tetragonal CuTaTi (space group P4/nmm), at 3 gigapascals by EAM (force field) -> lowest optical-branch frequency at the BZ center (negative for an imaginary mode) 91.79 1/cm
defect chalcopyrite zinc thiogallate by HSE06 -> calculated E_g 3.6 eV
PoAlGaSe4 (space group I-4) by r2SCAN -> calculated E_g (direct) 2.132 eV
MoSi2-type PdTi2 (space group I4/mmm) by PBEsol -> bulk resistivity × MFP, basal plane 10.22 10⁻¹⁶ Ω m², bulk resistivity × MFP, c direction 13.67 10⁻¹⁶ Ω m²
tetragonal Co3NbTi4 (space group P4/mmm) by PET-OMat-S (machine-learned potential) -> G_VRH 46.69 GPa, Young's modulus (Voigt–Reuss–Hill average) 126.9 GPa, C11 206.9 GPa, C12 138.9 GPa, C13 120.8 GPa, C33 180.8 GPa
BaO2 (space group Immm) by LDA -> lowest optical-branch frequency at the BZ center (negative for an imaginary mode) -35.17 1/cm, relative permittivity ε_r (electronic contribution, averaged over directions) 3.602, directionally averaged long-wavelength refractive index 1.898; vs measured: BaO2 (I4/mmm): refractive index = 1.775 (at 589 nm, middle principal value)
trigonal Zn2SeTe (space group P3m1), at 1 gigapascals by HSE06 -> a 4.161 angstrom, lattice parameter c 20.48 angstrom, density 5.472 g/cm^3, mean nearest-neighbour distance 2.522 angstrom, shortest Zn–neighbor distance in the first coordination shell 2.456 angstrom, distance from Zn to its farthest first-shell neighbor 2.649 angstrom
tetragonal W4Zr3HfN4 (space group I4mm) by r2SCAN+SOC -> formation energy from the elements -1.2 eV per atom
tetragonal ZnNiV2Ti2 (space group I-4m2) by HSEsol -> density of electronic states g(E) within roughly 0.4 eV on either side of the Fermi level 0.667 states/eV per atom
rhombohedral COS (carbon oxysulfide) (space group R3m), at 3 gigapascals by r2SCAN+D3(BJ) -> cell volume per atom 17 Å3/atom
trigonal AlIn2As2Sb (space group P3m1) by r2SCAN -> lowest optical-branch frequency at the BZ center (negative for an imaginary mode) 37.25 1/cm
β-tin germanium (space group I41/amd) by vdW-DF3-opt2 -> density of electronic states g(E) within roughly 0.4 eV on either side of the Fermi level 0.433 states/eV per atom
orthorhombic Pt4MoNb (space group Pmmm) by r2SCAN+SOC -> cell volume per atom 15 Å3/atom
HfNiSi4 (space group R-3m), on the lattice of TiNiSi4 by PBEsol (remark: doubtful) -> intraband plasma frequency ω_p (E ∥ ab) 3.019 eV, unscreened plasma frequency along c 4.066 eV, bulk resistivity × MFP, c direction 17.74 10⁻¹⁶ Ω m²
monoclinic TiHf2Se6 (space group C2/m) by optB88-vdW (remark: doubtful: it includes the strain energy of another functional's geometry) -> formation energy from the elements -1.3 eV per atom
monoclinic GaIn3P3As (space group Pm), (001) in-plane biaxial strain of -1.5% by HSE06 -> calculated E_g 1.2 eV
ScZrV2Bi2 (space group I4mm) by r2SCAN+SOC -> density of electronic states g(E) within roughly 0.2 eV on either side of the Fermi level 0.683 states/eV per atom
cubic Al6CuTi (space group Fm-3m) by EAM (force field) -> G_VRH 33.23 GPa, Young's modulus (Voigt–Reuss–Hill average) 87.74 GPa, C11 112.8 GPa, C12 65.63 GPa, C44 41.80 GPa, Hill-averaged Poisson ratio 0.320
monoclinic Ti3ZrHf2N6 (space group C2/m), +1.6% strain along [100], no Poisson relaxation by r2SCAN+SOC -> density of electronic states g(E) within roughly 0.4 eV on either side of the Fermi level 0.394 states/eV per atom, strain energy per atom 3.995 meV per atom, σ (uniaxial, tension positive) 7.389 GPa
cubic CuCrNb2 (space group Fm-3m) by LDA -> density of electronic states g(E) within roughly 0.2 eV on either side of the Fermi level 0.862 states/eV per atom
MgYPt4 (space group F-43m) by HSEsol (remark: without LO-TO splitting) -> top zone-centre optical mode 260 1/cm
tetragonal Ti2N2O (space group I4/mmm) by PBEsol -> G_VRH 43.75 GPa, Young's modulus (Voigt–Reuss–Hill average) 121.4 GPa, C11 220.5 GPa, C12 187.1 GPa, C13 137.6 GPa
cubic Ru2LiSi (space group Fm-3m), in the LiCo2Si lattice by HSE06 -> lowest optical-branch frequency at the BZ center (negative for an imaginary mode) 264.3 1/cm
orthorhombic TaLi3Se2Te2 (space group Cmm2) by MACE-MPA-0 (machine-learned potential) -> G_VRH 6.83 GPa, Young's modulus (Voigt–Reuss–Hill average) 17.65 GPa, Hill-averaged Poisson ratio 0.292, polycrystalline longitudinal sound velocity 2.482 km/s, aggregate shear-wave velocity V_S 1.345 km/s, θ_D from elastic constants 138.2 K